GGA-PBEsol predicts that wurtzite GaN doped with 16.7% La on the cation sites ((0001) growth plane, 0% biaxial strain, disorder represented by a single quasi-random Ga$_{40}$La$_8$N$_{48}$ supercell) (remark: not checked against measurements) has a unit-cell dimension a of 3.316 Å and a cell length c of 5.328 Å.